Calculated properties

(11-20) rhombohedral LaRh2CoGa4 surface in R-3m, No. 166, film 10.4 angstroms in thickness / HISS (remark: doubtful: it includes the strain energy of another functional's geometry) / surface formation energy: 1.53 J/m^2
(010) monoclinic CaMn2Bi2 surface in P2_1/m, No. 11, film 8.1 angstroms in thickness / r2SCAN meta-GGA (remark: not the ground state; doubtful: it includes the strain energy of another functional's geometry) / surface formation energy: 0.72 J/m^2
(110) cubic W3Cr surface in Fm-3m, No. 225, film 8.7 angstroms in thickness / SCAN+rVV10 (remark: doubtful: it includes the strain energy of another functional's geometry) / surface formation energy: 3.77 J/m^2
(10-10) hexagonal Zr3NiCu2Al3 surface in P-62m, No. 189, film 5.6 angstroms in thickness / BEEF-vdW (remark: doubtful: it includes the strain energy of another functional's geometry) / surface formation energy: 2.08 J/m^2
(100) tetragonal Rb2MgCl2Br2 surface in I4/mmm, No. 139, film 12.5 angstroms in thickness / r2SCAN meta-GGA / surface formation energy: 0.24 J/m^2
(10-10) hexagonal CeSn surface in P6_3/mmc, No. 194, film 15.1 angstroms in thickness / HSE06 hybrid DFT (remark: doubtful: it includes the strain energy of another functional's geometry) / surface formation energy: 0.60 J/m^2
(010) orthorhombic MgNi5P2 surface in Immm, No. 71, film 9.6 angstroms in thickness / r2SCAN meta-GGA / surface formation energy: 1.80 J/m^2
(010) monoclinic Pt3S2Se2Te2 surface in Cm, No. 8, film 5.8 angstroms in thickness / SG4 (remark: doubtful: it includes the strain energy of another functional's geometry) / surface formation energy: 0.90 J/m^2
(10-10) hexagonal ZrPtSi surface in P6_3mc, No. 186, film 7.3 angstroms in thickness / HSE06 hybrid DFT (remark: doubtful: it includes the strain energy of another functional's geometry) / surface formation energy: 2.32 J/m^2
HfNbTi2C4 in Cm, (010) surface, 4.7 Å film / DFT (PBEsol) / surface formation energy: 3.86 J/m^2
LaAuGaAl2 in Imm2, (100) surface, 4.3 Å film / HSE03 (remark: doubtful: it includes the strain energy of another functional's geometry) / surface formation energy: 1.20 J/m^2
(010) orthorhombic IrPdSi2 surface in Pmc2_1, No. 26, film 12.1 angstroms in thickness / BEEF-vdW (remark: doubtful: it includes the strain energy of another functional's geometry) / surface formation energy: 1.80 J/m^2
(10-10) trigonal Cs3F2Cl surface in P-3m1, No. 164, film 3.8 angstroms in thickness / HSE06 hybrid DFT / surface formation energy: 0.19 J/m^2
ZrTe2 in C2/m, (010) surface, 7.7 Å film / r²SCAN+SOC (remark: doubtful: it includes the strain energy of another functional's geometry) / surface formation energy: 0.82 J/m^2
Pb2CdS3 in Immm, (001) surface, 18.2 Å film / HSEsol (remark: doubtful: it includes the strain energy of another functional's geometry) / surface formation energy: 0.42 J/m^2
(11-20) trigonal Pb3Se2Te surface in P-3m1, No. 164, film 6.6 angstroms in thickness / DFT (PBEsol) / surface formation energy: 0.55 J/m^2
(010) monoclinic InAlBSb3 surface in Cm, No. 8, film 6.2 angstroms in thickness / DFT-LDA (remark: doubtful: it includes the strain energy of another functional's geometry) / surface formation energy: 0.67 J/m^2
TiNi4 in I4/m, (110) surface, 4.0 Å film / MS1 (remark: doubtful: it includes the strain energy of another functional's geometry) / surface formation energy: 2.75 J/m^2
Y2PTe in R-3m, (11-20) surface, 8.1 Å film / PET-OMAD-S (machine-learned potential) / surface formation energy: 1.20 J/m^2
(11-20) hexagonal HfTe surface in P-6m2, No. 187, film 5.5 angstroms in thickness / TM (remark: doubtful: it includes the strain energy of another functional's geometry) / surface formation energy: 1.17 J/m^2
(311) cubic CaTl3 surface in Pm-3m, No. 221, film 4.3 angstroms in thickness / DFT (PBEsol) / surface formation energy: 0.63 J/m^2
(11-20) trigonal ordered Mg0.25Zn0.75Te surface in P3m1, No. 156, film 4.3 angstroms in thickness / r2SCAN meta-GGA / surface formation energy: 0.25 J/m^2
(0001) rhombohedral FeCo4 surface in R-3m, No. 166, film 4.0 angstroms in thickness / r2SCAN meta-GGA (remark: doubtful: it includes the strain energy of another functional's geometry) / surface formation energy: 2.83 J/m^2
(101) tetragonal VCr4Al surface in P4/mmm, No. 123, film 8.2 angstroms in thickness / r2SCAN meta-GGA (remark: doubtful: it includes the strain energy of another functional's geometry) / surface formation energy: 3.38 J/m^2
(100) tetragonal Sr2Sb surface in I4/mmm, No. 139, film 9.9 angstroms in thickness / WC (remark: doubtful: it includes the strain energy of another functional's geometry) / surface formation energy: 0.63 J/m^2
(010) orthorhombic MnFe4Ni surface in Amm2, No. 38, film 4.2 angstroms in thickness / r2SCAN meta-GGA (remark: doubtful) / surface formation energy: 2.26 J/m^2
MoCu in P4/mmm, (110) surface, 9.1 Å film / r2SCAN meta-GGA / surface formation energy: 2.59 J/m^2
(101) tetragonal Ca5Pd4Ag surface in P4/mmm, No. 123, film 13.7 angstroms in thickness / HSE06 hybrid DFT (remark: doubtful: it includes the strain energy of another functional's geometry) / surface formation energy: 1.10 J/m^2
(11-20) rhombohedral RbScTe2 surface in R-3m, No. 166, film 4.3 angstroms in thickness / PET-OMat-S (machine-learned potential) / surface formation energy: 0.17 J/m^2
(001) tetragonal CaCo4Sn6 surface in I-42m, No. 121, film 13.9 angstroms in thickness / r2SCAN meta-GGA / surface formation energy: 1.02 J/m^2
PdZnF6 in R-3, (11-20) surface, 12.5 Å film / r²SCAN+D3(BJ) / surface formation energy: 0.93 J/m^2
(001) orthorhombic MoAl2 surface in Cmcm, No. 63, film 11.0 angstroms in thickness / DFT (PBEsol) / surface formation energy: 2.40 J/m^2